Calculated properties

[unimolecular rate theory on CCSD(T)//PBE0-D3(BJ)] gaseous Cu(P(CH3)3)Cp, 10 Pa in 100 Pa of N2 (remark: the same calculation in ωB97M-V missed its lab check on main-group rates): log10 of the upper limit to the total single-step unimolecular decomposition rate in s⁻¹ at 100 °C = -15.0, log10 of the upper limit to the total single-step unimolecular decomposition rate in s⁻¹ at 200 °C = -8.1, log10 of the upper limit to the total single-step unimolecular decomposition rate in s⁻¹ at 300 °C = -3.6, log10 of the upper limit to the total single-step unimolecular decomposition rate in s⁻¹ at 400 °C = -0.4, lower bound on the temperature at which the total one-step unimolecular decomposition rate reaches 0.01 s⁻¹ = 345 °C
[unimolecular rate theory on CCSD(T)//PBE0-D3(BJ)] gaseous CH3CH2N(CH3)CH3, 10 Pa in 100 Pa of N2 (remark: the same calculation in ωB97M-V missed its lab check on main-group rates): log10 of the upper limit to the total single-step unimolecular decomposition rate in s⁻¹ at 100 °C = -24.7, log10 of the upper limit to the total single-step unimolecular decomposition rate in s⁻¹ at 200 °C = -15.5, log10 of the upper limit to the total single-step unimolecular decomposition rate in s⁻¹ at 300 °C = -9.3, log10 of the upper limit to the total single-step unimolecular decomposition rate in s⁻¹ at 400 °C = -4.9, lower bound on the temperature at which the total one-step unimolecular decomposition rate reaches 0.01 s⁻¹ = 490 °C
[unimolecular rate theory on ωB97M-V//PBE0-D3(BJ)] gaseous Ir(Me-amd)(CO)2, 10 Pa in 100 Pa of N2, Me-amd: N,N'-dimethylacetamidinate (remark: this method missed its lab check on main-group rates): log10 of the upper limit to the total single-step unimolecular decomposition rate in s⁻¹ at 400 °C = -1.9